{"formula": "O5 Te2", "sg": "Pna2_1", "xc": "HSE06", "calculated VBM–CBM gap [eV]": 3.2}
{"formula": "ordered Sr0.5Ca1.5Cd", "sg": "P6/mmm", "xc": "r2SCAN", "remark": "the magnetic order is undecided", "magnetic moment [μ_B/atom]": 0.1}
{"formula": "V2BC", "sg": "Cmcm", "xc": "r2SCAN", "calculated VBM–CBM gap [eV]": 0.0}
{"formula": "claudetite I (As2O3)", "case": "temperature: 300", "xc": "r2SCAN+rVV10", "highest directional κL at 300 K (r2SCAN+vdW) [W/mK]": 3.6, "average LTC at 300 K excluding isotope scattering, from r2SCAN Boltzmann transport calculations [W/mK]": 2.13, "τ_4ph⁻¹/τ_tot⁻¹ for heat-carrying modes (r2SCAN-BTE, T = 300 K) [%]": 23.0, "Λ at κ_cum/κL = 0.5 (r2SCAN phonon BTE, 300 K) [nm]": 14.0, "κ_lat along the a axis at 300 K from the phonon Boltzmann equation in r2SCAN [W/mK]": 1.67, "b-axis lattice thermal conductivity at 300 K from the Boltzmann transport equation with r2SCAN [W/mK]": 1.14}
{"formula": "Mo4 N8 Zn2 Zr1", "sg": "P2/c", "xc": "r2SCAN", "mean atomic volume [A^3/atom]": 10}
{"formula": "Cd3 S1 Se2", "sg": "Cc", "xc": "r2SCAN+rVV10", "κ_lat along the a axis at 300 K from the phonon Boltzmann equation in r2SCAN [W/mK]": 5.30, "b-axis lattice thermal conductivity at 300 K from the Boltzmann transport equation with r2SCAN [W/mK]": 4.40, "lattice thermal conductivity κL in the c direction at 300 K from the phonon BTE with the r2SCAN functional [W/mK]": 5.08, "Λ at κ_cum/κL = 0.5 (r2SCAN phonon BTE, 300 K) [nm]": 146.7, "average LTC at 300 K excluding isotope scattering, from r2SCAN Boltzmann transport calculations [W/mK]": 4.98, "τ_4ph⁻¹/τ_tot⁻¹ for heat-carrying modes (r2SCAN-BTE, T = 300 K) [%]": 39.6}
{"formula": "BeTa3N4", "sg": "R3m", "xc": "a learned potential, on a structure that the potential relaxed and DFT didn't", "volume after relaxation with a machine-learning interatomic potential instead of DFT [A^3/atom]": 10.05, "energy of formation ΔEf from a machine-learned interatomic potential at the geometry optimized with that potential rather than DFT [eV atom⁻¹]": -1.156, "MLIP energy above competing phases (MLIP-relaxed structure, no DFT relaxation) [meV/atom]": 82}
{"formula": "Mg1 Se1", "sg": "P6_3/mmc", "case": "temperature: 300", "xc": "Boltzmann equation in PET-MAD, on a structure that the potential relaxed and DFT didn't", "fractional contribution of the wave-like channel to κph at T = 300 K from the BTE using a machine-learning potential (MLP) [%]": 1.27, "4ph share of the total scattering rate of heat-carrying phonons at 300 K (phonon BTE with an ML potential) [%]": 15.8, "MFP below which phonons contribute 50% of κ_lat at 300 K (ML potential, BTE) [nm]": 43.0, "κ_lat (a axis, 300 K, MLIP-BTE) [W/mK]": 6.12, "κL along b at 300 K (BTE, MLIP) [W/mK]": 6.12, "c-axis lattice thermal conductivity at 300 K from the Boltzmann transport equation with a machine-learned potential [W/mK]": 12.31}
{"formula": "KCuO2", "sg": "Cmcm", "case": "temperature: 300", "xc": "HSE06", "component of the lattice thermal conductivity tensor along c at 300 K (DFT-HSE06, BTE) [W/mK]": 14.90}
{"formula": "Fe5Ti2WO12", "sg": "P1", "xc": "r2SCAN+U", "maximum atomic magnetic moment μ_max [μB]": 3.85, "μ_0M_s [T]": 0.00, "lowest energy among non-FM spin configurations, referenced to FM [meV per magnetic atom]": -51}
{"formula": "MgSb2Te4", "sg": "R-3m", "case": "temperature: 600, bands: hse06, carriers: holes, doping: 19", "xc": "derived from AMSET without the carriers' screening of phonons (r2SCAN's bands fitted to HSE06's, with spin-orbit coupling), and from the phonons' Boltzmann equation (r2SCAN+rVV10)", "p-type zT_max at 600 K with κ_lat extrapolated from 300 K": 0.29}
{"formula": "LaYTi2O5S2", "sg": "I4mm", "xc": "r2SCANh", "mean atomic volume [A^3/atom]": 15}